Computed values

A C atom (in C6H16NSi; bonded to H, N and 2 C; one of 2 alike) of reacted SiH3(NiPr2) (split into C6H16NSi (on Hf and O) and H (on Hf)) on bare m-HfO2(001) surface (surface coverage 0.95 nm⁻²) was studied in PBEsol ΔSCF on r2SCAN+rVV10 geometries (remark: its lab check passed, but had no case like this; the surface is metastable, as it has a lower form; other products may be lower), where its C 1s binding energy (referenced to the vacuum level of the adsorbate-free surface, calibrated to one measured line) equals 291.29 eV.